Simulation summary

Calculations on vacancy-mediated magnesium diffusion in NiAl [Pm-3m] (on the Ni sublattice, in a pair with one Ni vacancy) with optB86b-vdW on r2SCAN geometries (remark: not checked against measurements) yield a binding energy of the solute–vacancy pair (positive values mean binding) of 0.10 eV. Calculations on vacancy-mediated gold diffusion in RuAl [Pm-3m] (on the Ru sublattice, in a pair with one Ru vacancy) with PBEsol on r2SCAN geometries (remark: not checked against measurements) yield a binding energy of the solute–vacancy pair (positive values mean binding) of 0.19 eV.